Formula; Case; Functional; Remark; Integrated s spin density within the atom's PAW sphere [electrons]; p-orbital spin population in the atom's PAW sphere [electrons]
amorphous InGaZnO4 of low density (4.75 g/cm³); "O atom (neighbours Zn at 2.01 Å (which has 4 O), In at 2.07 Å (6 O), In at 2.16 Å (4 O); 3.63 Å from the defect) at an O vacancy holding one H (charge 0; as H on metal; the missing O was bonded to 3 In; nearest metals In at 2.3 Å, In at 2.3 Å, In at 3.0 Å, Zn at 3.2 Å and Ga at 3.2 Å)"; DFT-r2SCAN; "a learned potential made the glass; this form is never the stable one in HSE06"; 0.008; 0.086